{"formula": "NbV2Pt8", "sg": "C2/m", "xc": "r²SCAN", "plasma frequency [eV]": 1.95, "rms Fermi velocity [×10⁵ m/s]": 1.65, "resistivity times mean free path [×10⁻¹⁶ Ω m²]": 23.7, "lowest plasma frequency [eV]": 1.65, "highest plasma frequency [eV]": 2.42, "resistivity times mean free path along best axis [×10⁻¹⁶ Ω m²]": 15.8}
{"formula": "F6Na2Sn", "sg": "P42/mnm", "xc": "r²SCAN", "electrons per atom (filled shells, Sn 5s)": 0.5, "band centre from the valence band top (filled shells, Sn 5s) [eV]": -4.94, "electrons per atom (filled shells, Sn 5p)": 0.7, "band centre from the valence band top (filled shells, Sn 5p) [eV]": -2.67, "electrons per atom (filled shells, F 2p)": 5.7, "band centre from the valence band top (filled shells, F 2p) [eV]": -1.10}
{"formula": "La3AuGe2", "sg": "Pnma", "xc": "r²SCAN", "calculated band gap with spin-orbit coupling [eV]": 0.00}
{"formula": "AsBr5Sr4", "sg": "C2/m", "xc": "r2SCAN+rVV10 shifted to the HSE06 gap", "refractive index at 589 nm (nearly perpendicular to the ab plane)": 2.00, "refractive index at 589 nm (at 4° from a)": 2.04, "refractive index at 589 nm (along b)": 2.09}
{"formula": "CoMn2S4", "sg": "Fd-3m", "xc": "r²SCAN", "volume [Å³/atom]": 17.3}
{"formula": "K3Na3SnBr8", "sg": "R-3m", "xc": "r²SCAN", "r2SCAN gap without the coupling [eV]": 3.37}
{"formula": "Br8Li2ReTl", "sg": "P-1", "xc": "r2SCAN+rVV10 shifted to the HSE06 gap", "refractive index at 589 nm (at 3° from c)": 0.97, "refractive index at 589 nm (at 27° from b)": 2.32, "refractive index at 589 nm (at 29° from a)": 2.78}
{"formula": "Bi3C2Y6", "sg": "I4/mmm", "xc": "r2SCAN+rVV10", "electrons per atom (filled shells, Y 4d)": 1.9, "electrons per atom (filled shells, C 2p)": 3.3, "band centre from the Fermi level (filled shells, C 2p) [eV]": -2.18, "electrons per atom (filled shells, Bi 6s)": 1.6, "band centre from the Fermi level (filled shells, Bi 6s) [eV]": -11.43, "electrons per atom (filled shells, Bi 6p)": 3.9}